B2GP-PLYP-D3(BJ)//ωB97X-D3(BJ) gives the gas-phase dissociative electron attachment e⁻ + YH(OiPr)2 → YH(OiPr) + OiPr⁻ (remark: not checked against measurements) a thermodynamic threshold energy at 0 K of 3.27 eV.